Computed values

PET-OMat-S (machine-learned potential) predicts that PdUAs2 in P4/nmm has a volume of 19 Å³/atom.
r²SCAN gives BiMoN2 in R-3m a volume of 14 Å³/atom.
PBEsol predicts that HgAg2SiS2Se2 in Fmm2 has an energy of formation of -0.3 eV/atom.
LAK predicts that ordered Hf0.25Zr0.75CoNiIn in P-43m has a computed band gap of 0.0 eV.